one indium atom incorporated on the aluminum sublattice in the outermost plane of the aluminum-terminated (100) face of NiAl was studied in rev-vdW-DF2 (remark: this method missed its lab check on pure metals; the clean slab may be magnetic; run without spin, though it may be magnetic), where its reaction energy of In-for-Al substitution by InH$_3$ gas, with 3/2 H$_2$(g) and solid Al as by-products equals -2.02 eV. An In atom (bonded to 6 O; 3.89 Å from the defect) at an O vacancy holding one H (charge +1; as H on metal; the missing O was bonded to 2 In and 1 Ga; nearest metals Ga at 2.0 Å, In at 2.3 Å, In at 2.7 Å, Zn at 3.7 Å and Ga at 3.8 Å) in amorphous In-Ga-Zn oxide (In:Ga:Zn = 10:1:1) was studied in LAK on r2SCAN geometries (remark: such values missed their lab check, which had only other elements; a learned potential made the glass), where its QCC C_Q for In-115 equals 100 MHz. The band of the antisymmetric C-H stretch of CH3 bonded to Si (6 modes per cell) at the reacting site before the step O-SiMe3* + InMe3 → O-InMe2* + SiMe4 (earlier: SiMe3(NMe2) binds at O-H and loses NMe2 as HNMe2) on SiO$_2$(101) (α-cristobalite, 4.9 single silanols/nm²) (1.6 nm² surface cell) was studied in r2SCAN+rVV10, where its mean bond length ⟨r⟩ of the stretching bonds equals 1.095 Å and its Cartesian force constant of the bonded pair projected onto the bond axis equals 30.0 eV/Å². Within r²SCAN, migration of the Cd interstitial in NbSi$_2$ (space group No. 180) is found to have a magnetic moment of the cadmium atom in the minimum-energy configuration of 0 μ_B, a defect-induced volume change upon relaxation, lowest-energy state of 26.1 Å3, a shortest Cd-Si distance in the lowest-energy state of 2.53 Å and a shortest Cd-Nb distance in the lowest-energy state of 2.72 Å. Within ωB97M(2) with measured sublimation enthalpies, the reaction WCl6(g) + 3 HCHO(g) → W(s) + 3 CO(g) + 6 HCl(g) (remark: the same calculation in ωB97M-V missed its lab check) is found to have a Δ$_r$H(298 K) of 0.25 eV. An O atom (neighbours Zn at 1.98 Å (which has 4 O), In at 2.11 Å (5 O), Zn at 2.14 Å (4 O), In at 2.19 Å (5 O)) in amorphous oxide of In and Zn in the atomic ratio 2:1 (pristine structure from quench run 8, 1 eV line broadening, absolute energy scale set by the measured peak of ZnO) was studied in r2SCAN with a full core hole (remark: such values missed their lab check; a learned potential made the glass), where its O K-edge absorption onset at a cross section of 0.25 Mb equals 531.57 eV, its centre of gravity of the oxygen K-edge X-ray absorption spectrum over 528–548 eV equals 538.02 eV, its X-ray absorption peak energy E$_p$ (O K edge, 1st of 4 peaks) equals 533.3 eV, its energy position of oxygen K-edge XANES peak 2 of 4 equals 536.8 eV, its energy of the 3rd of 4 absorption maxima at the oxygen K edge equals 540.1 eV and its location of the 4th of 4 maxima in the O K-edge absorption cross-section equals 546.0 eV. Within harmonic transition-state theory on RPBE//rev-vdW-DF2, H atom transfer from adsorbed CH$_3$NH$_2$ to the Al-terminated Ni$_2$Al$_3$(10-11) surface, leaving CH$_3$NH* is found to have a log10 k$_f$(200 °C) in s⁻¹ of 5.5, a log10 k$_f$(300 °C) in s⁻¹ of 6.8, a log10 k$_f$(400 °C) in s⁻¹ of 7.7, a log10 of the reverse rate constant in s⁻¹ at 300 °C, per site at unit coverages of -1.0 and a log10 γ at 300 °C, γ = reaction probability per gas-surface collision of -3.3. Within LAK on r2SCAN geometries, an O atom (bonded to 3 In and 1 Zn; 3.49 Å from the defect) at an O vacancy holding two H (charge 0; as two H on metals; the missing O was bonded to 3 In and 1 Ga; nearest metals In at 2.1 Å, Ga at 2.2 Å, In at 2.4 Å, In at 2.4 Å and Ga at 3.7 Å) in amorphous In-Ga-Zn oxide (In:Ga:Zn = 3:2:1) (remark: such values missed their lab check; a learned potential made the glass) is found to have a ¹⁷O quadrupole coupling constant (C_Q) of 3.39 MHz.